Computed values

[DFT (r2SCAN)] LiUTiS4 in Imma: states at Fermi level with spin-orbit coupling = 0.52 per eV per atom